Simulation summary

Compound	Case	Functional	Remark	Result
methylated amorphous SiO₂ as a model for SiOCH, with 2.8 Si–CH₃ nm⁻² and 1.4 OH nm⁻²	reaction Si(NCO)4 → SiC4N4O4(CH3)* (in which the surface's Si-C bond parts, with what it took from the surface in brackets), 1.45 nm² cell, gas at 10 Pa	transition-state theory on rev-vdW-DF2//r2SCAN+rVV10	this method missed its lab check on sticking probabilities; one patch of a glass that a learned potential made; the slab may have a lower form; with estimated vibrations	log10 of the net rate per site in s⁻¹ at 150 °C, for this reaction in the absence of competing ones -25.2; log10 of the net rate per site in s⁻¹ at 250 °C, for this reaction in the absence of competing ones -20.9; log10 of the net rate per site in s⁻¹ at 350 °C, for this reaction in the absence of competing ones -18.0; log10 of the net rate per site in s⁻¹ at 450 °C, for this reaction in the absence of competing ones -15.9
amorphous HfO₂ bearing 6.7 fluorine atoms per square nanometer	reaction HfCp(NMe2)3 → Hf(C5H5)(NMe2)2* + NMe2* (HfCp(NMe2)3 = (cyclopentadienyl)tris(dimethylamido)hafnium), 1.19 nm² cell, gas at 10 Pa	transition-state theory on rev-vdW-DF2//r2SCAN+rVV10	this method missed its lab check on sticking probabilities; a higher saddle may lie on the way; no saddle was found; one patch of a glass that a learned potential made; the product can fall back, so it assumes a further step that takes 1 s; the slab has a lower form	log10 of the net rate per site in s⁻¹ at 150 °C, for this reaction in the absence of competing ones 4.1; log10 of the net rate per site in s⁻¹ at 250 °C, for this reaction in the absence of competing ones 0.8; log10 of the net rate per site in s⁻¹ at 350 °C, for this reaction in the absence of competing ones -2.0; log10 of the net rate per site in s⁻¹ at 450 °C, for this reaction in the absence of competing ones -4.1
clean (100)-oriented TiN surface	reaction C8H17S* → C8H16 + SH* at a full inhibitor layer of 1-octanethiol (bound by OctSH → C8H17S* + ½ H2; 5.6 per nm²), 1.78 nm² cell	transition-state theory on r2SCAN+rVV10	this method missed its lab check on layers' densities and losses; with estimated vibrations	log10 of the net rate per site in s⁻¹ at 150 °C, for this reaction in the absence of competing ones -22.5; log10 of the net rate per site in s⁻¹ at 250 °C, for this reaction in the absence of competing ones -15.6; log10 of the net rate per site in s⁻¹ at 350 °C, for this reaction in the absence of competing ones -10.9; log10 of the net rate per site in s⁻¹ at 450 °C, for this reaction in the absence of competing ones -7.5
a-Si₃N₄ slab terminated by NH₂ (4.3 nm⁻²) and NH (4.3 nm⁻²)	reaction N-H* + Hf(NMe2)4 → N-Hf(NMe2)3* + HNMe2 (Hf(NMe2)4 = tetrakis(dimethylamido)hafnium) at a full inhibitor layer of octylphosphonic acid (bound by OctPO3H2 + NH2* → PC8H18O3* + NH3; 4.3 per nm²), less one molecule per cell,, 1.16 nm² cell, gas at 10 Pa	transition-state theory on ωB97M-V//r2SCAN+rVV10	not checked against measurements; from a constrained structure, not a true saddle; its edge-sharing tetrahedra may be unusually reactive; one patch of a glass that a learned potential made; the final products' energy is unknown; the reference layer relaxed to a lower form; the slab has a lower form; with estimated vibrations	log10 of the net rate per site in s⁻¹ at 150 °C, for this reaction in the absence of competing ones -55.5; log10 of the net rate per site in s⁻¹ at 250 °C, for this reaction in the absence of competing ones -46.2; log10 of the net rate per site in s⁻¹ at 350 °C, for this reaction in the absence of competing ones -39.8
bare (0001) face of ruthenium	reaction [C4H9S]* + Hf(MeCp)2Me2 → Me* + [C4H9S]Hf(MeCp)2Me (Hf(MeCp)2Me2 = dimethylbis(methylcyclopentadienyl)hafnium) at a full inhibitor layer of butanethiol (bound by BuSH → C4H9S* + ½ H2; 5.7 per nm²), less one molecule per cell,, 1.57 nm² cell, gas at 10 Pa	transition-state theory on optB88-vdW//r2SCAN+rVV10	not checked against measurements; from a constrained structure, not a true saddle; the final products' energy is unknown; with estimated vibrations	log10 of the net rate per site in s⁻¹ at 150 °C, for this reaction in the absence of competing ones -45.9; log10 of the net rate per site in s⁻¹ at 250 °C, for this reaction in the absence of competing ones -37.7; log10 of the net rate per site in s⁻¹ at 350 °C, for this reaction in the absence of competing ones -32.0
bare W(110)	reaction Mo(NtBu)2(NMe2)2 → Mo(NtBu)2(NMe2)* + NMe2* (Mo(NtBu)2(NMe2)2 = bis(tert-butylimido)bis(dimethylamido)molybdenum) at a full inhibitor layer of aniline (bound by aniline → C6H6N* + ½ H2; 2.7 per nm²), less one molecule per cell,, 1.48 nm² cell, gas at 10 Pa	transition-state theory on rev-vdW-DF2//r2SCAN+rVV10	not checked against measurements; an unconfirmed saddle; the product can fall back, so it assumes a further step that takes 1 s; with estimated vibrations	log10 of the net rate per site in s⁻¹ at 150 °C, for this reaction in the absence of competing ones -7.4; log10 of the net rate per site in s⁻¹ at 250 °C, for this reaction in the absence of competing ones -8.6; log10 of the net rate per site in s⁻¹ at 350 °C, for this reaction in the absence of competing ones -10.3
bare Mo(110)	reaction [C5H14NSi]* + Ta(NtBu)(NMe2)3 → NMe2* + [C5H14NSi]Ta(NtBu)(NMe2)2* (Ta(NtBu)(NMe2)3 = (tert-butylimido)tris(dimethylamido)tantalum) at a full inhibitor layer of (dimethylamino)trimethylsilane (bound by SiMe3(NMe2) → SiC5H14N* + ½ H2; 2.0 per nm²), 1.54 nm² cell, gas at 10 Pa	transition-state theory on r2SCAN+rVV10	not checked against measurements; an unconfirmed saddle; the product can fall back, so it assumes a further step that takes 1 s; with estimated vibrations	log10 of the net rate per site in s⁻¹ at 150 °C, for this reaction in the absence of competing ones -23.6; log10 of the net rate per site in s⁻¹ at 250 °C, for this reaction in the absence of competing ones -20.4; log10 of the net rate per site in s⁻¹ at 350 °C, for this reaction in the absence of competing ones -19.2
wz-CoO(0001) with 5.7 bridging OH nm⁻², as a model of the native oxide on cobalt	reaction O-H* + Ru(cymene)(chd) → O-Ru(cymene)(chd·H)* (Ru(cymene)(chd) = (1,3-cyclohexadiene)(p-cymene)ruthenium), 1.40 nm² cell, gas at 10 Pa	transition-state theory on r2SCAN+rVV10	this method missed its lab check on sticking probabilities; a lower path may exist; the product can fall back, so it assumes a further step that takes 1 s	log10 of the net rate per site in s⁻¹ at 150 °C, for this reaction in the absence of competing ones -5.6; log10 of the net rate per site in s⁻¹ at 250 °C, for this reaction in the absence of competing ones -7.6; log10 of the net rate per site in s⁻¹ at 350 °C, for this reaction in the absence of competing ones -8.9; log10 of the net rate per site in s⁻¹ at 450 °C, for this reaction in the absence of competing ones -9.9
bare (111) face of copper	reaction HfCp(NMe2)3 → C11H22HfN3* + H* (by C-H scission; HfCp(NMe2)3 = (cyclopentadienyl)tris(dimethylamido)hafnium) at a full inhibitor layer of butyltrihydroxysilane (bound by Si(nBu)(OH)3 → SiC4H11O3* + ½ H2; 5.4 per nm²), less one molecule per cell,, 1.48 nm² cell, gas at 10 Pa	transition-state theory on r2SCAN+rVV10	not checked against measurements; a surface atom is drawn up, over an unknown barrier; from a constrained structure, not a true saddle; the final products' energy is unknown; the inhibitors move aside, over an unknown barrier; the reference layer relaxed to a lower form; with estimated vibrations	log10 of the net rate per site in s⁻¹ at 150 °C, for this reaction in the absence of competing ones -41.9; log10 of the net rate per site in s⁻¹ at 250 °C, for this reaction in the absence of competing ones -34.4; log10 of the net rate per site in s⁻¹ at 350 °C, for this reaction in the absence of competing ones -29.3